First-principles data

We ran MACE-MPA-0+D3(BJ) (machine-learned potential) on BiCl6Rb3 in Fm-3m, No. 225 and found that its formation energy is -1.78 eV/atom.
We ran PBE+U on BaCoMn2O6 in C2/m, No. 12 and found that its largest local spin magnetic moment μ_spin is 3.600 μB.